DFT results

r²SCAN ΔSCF on r²SCAN+rVV10 geometries predicts that a C atom (bonded to 3 H and Si; one of 3 alike) of intact adsorbed trimethyl(pyrrolidino)silane on bare Cu(111) (coverage 0.67 per nm²) (remark: not checked against measurements) has a core-level C 1s binding-energy shift (relative to C bonded to 3 H and Si in gaseous SiMe3(NC4H8), after adding the adsorbate-free surface's work function) of -0.77 eV, an initial-state part of the C 1s shift (relative to C bonded to 3 H and Si in gaseous SiMe3(NC4H8), after adding the adsorbate-free surface's work function) of 1.24 eV and a final-state (screening) part of the C 1s shift (relative to C bonded to 3 H and Si in gaseous SiMe3(NC4H8), after adding the adsorbate-free surface's work function) of -2.01 eV. r²SCAN+rVV10 gives the band of the O-H stretch of weakly hydrogen-bonded OH bonded to Si and Zn (one mode per cell) at the reacting site after the step Zn-O-H* + Hf(NMe2)4 → Zn-O-Hf(NMe2)3* + HNMe2 (earlier: ZnMe2 binds at O-H and loses Me as CH4, then H2O replaces the grafted group's Me with OH, releasing CH4) on α-cristobalite SiO2(101) with 4.9 single silanols per nm² (1.6 nm² cell) (remark: such values missed their lab check in r2SCAN+rVV10; the product may have lower forms; rough for a hydrogen-bonded group) an anharmonic wavenumber ν̃_anh (Morse approximation) of 3427 1/cm.